DFT results

[r2SCAN] CoAl in Pm-3m, in tension along [100], other stresses relaxed (remark: run without spin, though a magnetic state lies lower at the highest stress; past the first instability in r2SCAN): lateral strain in the [010] direction at 42.5% elongation = -9.8 %, lateral strain in the [010] direction at 45% elongation = -10.1 %, lateral strain in the [010] direction at 47.5% elongation = -10.3 %, lateral strain in the [010] direction at 50% elongation = -10.5 %, lateral strain in the [010] direction at 52.5% elongation = -10.7 %, lateral strain in the [010] direction at 55% elongation = -10.8 %